First-principles data

Crystal, Case, Functional, Remark, Harmonic vibrational frequency (intensity-weighted average) [cm^-1]
α-cristobalite SiO2(101) with 4.9 single silanols per nm², "band of the umbrella of CH3 bonded to C (mixed with the bend of CH bonded to two C and O; 5 modes per cell) at the reacting site after the step O-SiMe3* + [AlMe2(OiPr)]2 → O-Al2Me3(OiPr)2* + SiMe4 (earlier: SiMe3(NMe2) binds at O-H and loses NMe2 as HNMe2), 1.6 nm² cell", r²SCAN+rVV10, such values missed their lab check in r2SCAN+rVV10; the product may have lower forms, 1396